Within MS0, the (100) surface of Sr-Ir-Sn compound Sr2Ir2Sn [C2/c, monoclinic] (9.9 Å thin film) is found to have a workfunction of 2.99 eV.

Within LDA, a 2D form of TiCl3 (titanium chloride) [C2/c, monoclinic] (1 monolayer) (remark: doubtful) is found to have a workfunction of 5.12 eV.

Within PBEsol, the (010) surface of Ir-Rh compound Ir2Rh3 [P21/m, monoclinic] (5.7 Å thin film) is found to have a workfunction of 5.25 eV.

The (100) surface of Au-Ag-In compound Au2Ag8In [C2/m, monoclinic] (14.2 Å thin film) was studied in r2SCAN, where its workfunction equals 4.50 eV.

The (010) surface of CaAgGe2 (calcium silver germanide) [P21/m, monoclinic] (4.2 Å thin film) was studied in HISS, where its workfunction equals 4.19 eV.

A (11-20)-oriented slab of CaAuAs (calcium gold arsenide) (approximately 11 Å thick, indexed in the ordered unit cell, with Sb on the outermost As sites) was studied in r2SCAN, where its workfunction equals 3.79 eV.

Within r2SCAN, the (11-20) surface of AuIn4Sb [R-3m] (6.9 Å film) is found to have a workfunction of 4.08 eV.

Within HSE06, the (10-11) surface of D019 WIr3 [P63/mmc] (12.9 Å film) is found to have a workfunction of 4.80 eV.

The (101) surface of Pt-Pd-Au compound PtPd3Au2 [P4/mmm, tetragonal] (13.6 Å thin film) was studied in r2SCAN+SOC, where its workfunction equals 5.09 eV.

Within r2SCAN+rVV10, the (11-20) surface of TiV2NiSi2 (titanium vanadium nickel silicide) [R-3m, rhombohedral] (5.5 Å thin film) (remark: doubtful) is found to have a workfunction of 4.25 eV.

The (11-20) surface of TiNb3CN3 [R3m] (4.6 Å film) was studied in HSE03, where its workfunction equals 3.70 eV.

Within r2SCAN, the (10-10) surface of Ba-Ni-Ga compound BaNiGa2 [R-3m, rhombohedral] (3.6 Å thin film) is found to have a workfunction of 3.42 eV.

The (001) surface of Fe-Al compound Fe2Al [I41/amd, tetragonal] (22.3 Å thin film) was studied in GAM, where its workfunction equals 4.37 eV.

Within PBEsol, the (100) surface of ScMnSi (scandium manganese silicide) [P4/nmm, tetragonal] (9.4 Å thin film) is found to have a workfunction of 3.99 eV.

The (010) surface of Pt-Ni-Zn compound Pt6NiZn2 [Fmmm, orthorhombic] (11.2 Å thin film) was studied in HSE06 (remark: doubtful), where its workfunction equals 5.57 eV.

The (110) surface of HfCu4Zn4 [I4/mmm] (11.9 Å film) was studied in N12, where its workfunction equals 4.08 eV.

The (010) surface of Nb5Ge (niobium germanide) [Cmmm, orthorhombic] (20.3 Å thin film) was studied in vdW-DF3-opt1, where its workfunction equals 4.97 eV.

Within rev-vdW-DF2, the (001) surface of Ir-Rh compound Ir5Rh4 [Immm, orthorhombic] (22.8 Å thin film) is found to have a workfunction of 5.75 eV.

Within PBEsol, the (101) surface of La-Cu compound La3Cu2 [I4/mmm, tetragonal] (7.1 Å thin film) is found to have a workfunction of 3.38 eV.

The (010) surface of ZrPd2Si2 [Cmc21] (16.8 Å film) was studied in rev-vdW-DF2, where its workfunction equals 4.52 eV.

The (100) surface of Rh-Pt-In compound Rh2PtIn [I4/mmm, tetragonal] (4.0 Å thin film) was studied in r2SCAN+SOC, where its workfunction equals 4.77 eV.

The (100) surface of ScMnGe (scandium manganese germanide) [P4/nmm, tetragonal] (9.5 Å thin film) was studied in HSE06 (remark: doubtful), where its workfunction equals 3.99 eV.

The (100) surface of FeTi2Si2 (iron titanium silicide) [P4/mbm, tetragonal] (6.0 Å thin film) was studied in r2SCAN (remark: doubtful), where its workfunction equals 3.99 eV.

Within HSE12, the (110) surface of V3GaC [Cmcm] (8.5 Å film) is found to have a workfunction of 3.53 eV.

The (10-10) surface of Y3NiGa3Si2 (yttrium nickel gallium silicide) [P-62m, hexagonal] (5.9 Å thin film) was studied in r2SCAN+rVV10, where its workfunction equals 3.42 eV.

Within BEEF-vdW, cubic double perovskite MoYBa2O6 (110) (11.8 Å thin film) is found to have a workfunction of 3.39 eV.

Within AM05, the (11-20) surface of TaAlN2 (tantalum aluminum nitride) [P3m1, trigonal] (7.8 Å thin film) is found to have a workfunction of 3.29 eV.

Within PBEsol, the (110) surface of V-Cr compound V3Cr [P4/mmm, tetragonal] (8.2 Å thin film) is found to have a workfunction of 4.83 eV.

A sheet of HfNb2Se6 [C2/m] (2 layers) was studied in HSE06+D3(BJ), where its workfunction equals 5.35 eV.

Within r2SCAN, the (10-10) surface of Sc3IrO (scandium iridium oxide) [R-3c, rhombohedral] (7.0 Å thin film) is found to have a workfunction of 3.14 eV.

Within r2SCAN, the (100) surface of Nb2TiMoC4 (niobium titanium molybdenum carbide) [I-4m2, tetragonal] (11.0 Å thin film) is found to have a workfunction of 3.74 eV.

The (0001) surface of V-Rh compound VRh3 [P63/mmc, hexagonal] (6.4 Å thin film) was studied in r2SCAN, where its workfunction equals 5.01 eV.